- a-HfO2 slab with 6.7 surface OH per nm², reaction O-H* + Hf(NMe2)4 → O-Hf(NMe2)3* + HNMe2 (Hf(NMe2)4 = tetrakis(dimethylamido)hafnium) at a full inhibitor layer of butyltrihydroxysilane (bound by Si(nBu)(OH)3 + OH* → SiC4H11O3* + H2O; 4.2 per nm²), less one molecule per cell,, supercell area of 1.19 nm²: optB88-vdW//r2SCAN+rVV10 (remark: not checked against measurements; one patch of a glass that a learned potential made; the inhibitors move aside, over an unknown barrier; the reference layer relaxed to a lower form) energy of the transition state with respect to the separated reactants 1.84 eV, activation energy Ea referenced to the adsorbed state 3.08 eV, ΔETS, inhibited minus uninhibited surface, each at its best site 3.86 eV, energy of the adsorbed products relative to the separated reactants 1.06 eV, energy of the separated products relative to the separated reactants 0.42 eV
- clean TiN(100), reaction AlHMe2 → C2H6Al* + H* (by C-H scission, on the surface's metal atoms; AlHMe2 = hydridodimethylaluminium) at a full inhibitor layer of butanethiol (bound by BuSH → C4H9S* + ½ H2; 5.6 per nm²), supercell area 1.78 nm², p_gas = 10 Pa: transition-state theory on rev-vdW-DF2//r2SCAN+rVV10 (remark: not checked against measurements; an unconfirmed saddle; its electronic state is in doubt; other bonds change too; the inhibitors move aside, over an unknown barrier; the reference layer relaxed to a lower form; with estimated vibrations) base-10 logarithm of the unimolecular rate constant from the adsorbed state in s⁻¹ at 250 °C -11.0
- bare W(110), bis(cyclopentadienyl)dihydridomolybdenum adsorbed on a full inhibitor layer of butanethiol (bound by BuSH → C4H9S* + ½ H2; 6.1 per nm²), less one molecule per cell,, 1.48 nm² cell: r2SCAN+rVV10 (remark: not checked against measurements; the reference layer relaxed to a lower form) molecular adsorption energy (negative if bound) -0.57 eV
- bare Cu(100), inhibitor layer of butanethiol (bound by BuSH → C4H9S* + ½ H2), 1.01 nm² cell: optB88-vdW//r2SCAN+rVV10 (remark: r2SCAN+rVV10 missed its lab check on layers' densities and losses) reaction energy per added molecule from 0 to 1 per nm² -1.70 eV
- methylated amorphous SiO2 as a model for SiOCH, with 2.8 Si–CH3 nm⁻² and 1.4 OH nm⁻², reaction O-[C3H9Si]* + AlHMe2 → O-AlHMe* + [C3H9Si]Me (AlHMe2 = hydridodimethylaluminium) at a full inhibitor layer of (dimethylamino)trimethylsilane (bound by SiMe3(NMe2) + H* → SiC3H9* + C2H7N; 0.7 per nm²), supercell area 1.45 nm², p_gas = 10 Pa: transition-state theory on ωB97M-V//r2SCAN+rVV10 (remark: not checked against measurements; one patch of a glass that a learned potential made; the slab may have a lower form; with estimated vibrations) base-10 logarithm of the unimolecular rate constant from the adsorbed state in s⁻¹ at 250 °C -1.7
- clean Ru(0001) surface, reaction RuCp2 → C10H9Ru* + H* (by C-H scission; RuCp2 = bis(cyclopentadienyl)ruthenium) at a full inhibitor layer of bis(dimethylamino)dimethylsilane (bound by SiMe2(NMe2)2 → SiC6H17N2* + ½ H2; 1.9 per nm²), less one molecule per cell,, supercell area 1.57 nm², p_gas = 10 Pa: transition-state theory on r2SCAN+rVV10 (remark: not checked against measurements; from a constrained structure, not a true saddle; the top may be a constrained point on the way into the layer; with estimated vibrations) Arrhenius activation energy Ea with the adsorbed state as initial state, T = 250 °C 0.16 eV, base-10 logarithm of the unimolecular rate constant from the adsorbed state in s⁻¹ at 250 °C 10.9, log kb (base 10, backward reaction, s⁻¹) at 250 °C 2.4